DFT-r2SCAN gives orthorhombic TiNiP in Pnma an elastic modulus c<sub>44</sub> of 126 GPa, an elastic modulus c<sub>55</sub> of 99.4 GPa and an elastic modulus c<sub>66</sub> of 108 GPa.
DFT-r2SCAN predicts that monoclinic Fe<sub>2</sub>Ni<sub>8</sub>Pd in C2/m has a net magnetic moment μ of 1.09 Bohr magnetons per atom.
DFT-HSE06 predicts that rhombohedral Cd<sub>3</sub>MnCl<sub>8</sub> in R-3m has a largest sphere-integrated Mn moment magnitude of 4.52 μ_B.
r2SCAN+U predicts that rhombohedral Sr<sub>6</sub>InCr(BO<sub>3</sub>)<sub>6</sub> in R-3 has a compression modulus of 97 GPa.
DFT-r2SCAN predicts that orthorhombic Y<sub>2</sub>CoNiGa<sub>4</sub> in Amm2 has an average volume per atom of 17.2 Å^3/atom.
DFT-r2SCAN gives rhombohedral ZrTi<sub>4</sub>Se<sub>8</sub> in R-3m a net magnetization of 0.046 T and a degree of spin polarisation at the Fermi energy of 23 %.
DFT-r2SCAN predicts that orthorhombic Fe<sub>3</sub>Pd<sub>5</sub> in Cmmm has a nearest-neighbour bond length d(Fe–Pd) of 2.62 Å.
r2SCAN+rVV10 gives tetragonal Ba<sub>2</sub>OTe in P4/nmm a n(Te 5p) per atom summed over filled states of 5.3 and an occupied Te 5p band centre relative to the VBM of -0.83 eV.
DFT-r2SCAN gives tetragonal Sc<sub>3</sub>Pd<sub>4</sub>Sn in P4/mmm an elastic modulus c<sub>11</sub> of 189 GPa, an elastic modulus c<sub>12</sub> of 77.3 GPa, an elastic modulus c<sub>13</sub> of 112 GPa, an elastic modulus c<sub>33</sub> of 147 GPa, an elastic modulus c<sub>44</sub> of 46.0 GPa and an elastic modulus c<sub>66</sub> of 16.3 GPa.
DFT-r2SCAN gives Ba2Rh4InSb3 in P-4m2 a net magnetic moment μ of 0.00 Bohr magnetons per atom.
DFT-r2SCAN predicts that Na4CeDy3S8 in R-3m has an average volume per atom of 23.1 Å^3/atom.
DFT-r2SCAN gives cubic La<sub>6</sub>Mg<sub>23</sub>Te in Fm-3m a calculated energy gap of 0.00 eV.
DFT-r2SCAN predicts that orthorhombic Ta<sub>2</sub>Nb<sub>3</sub>Mo in Cmmm has a CIE L* of 79, a redness (a*) of 1, a CIE 1976 b* coordinate of 0.00 and a chroma C* of 1.
DFT-r2SCAN predicts that orthorhombic Hf<sub>2</sub>ZnGa<sub>3</sub> in Cmmm has an electric field gradient V<sub>zz</sub> at Hf of 8.67 ×10²¹ V/m², a η of the EFG at Hf of 0.56, an abs(C<sub>Q</sub>) for Hf of 707 MHz, a highest Hf NQR frequency of 146 MHz, an electric field gradient V<sub>zz</sub> at Zn of 4.57 ×10²¹ V/m² and a η of the EFG at Zn of 0.13.
DFT-r2SCAN gives monoclinic Ba<sub>2</sub>CuMoO<sub>6</sub> in C2/m a Pugh's ratio B/G of 2.34, a speed of sound (longitudinal) of 5.18 km s⁻¹, a S-wave velocity V<sub>S</sub> of 2.71 km s⁻¹, a Debye-averaged speed of sound of 3.03 km s⁻¹, a Debye temperature θ<sub>D</sub> of 376 K and a minimum phonon thermal conductivity of 1.0 W/mK.
DFT-r2SCAN predicts that hexagonal CeAgGe in P6<sub>3</sub>mc has a splitting between the top valence band and the next same-spin band of 0.00 eV.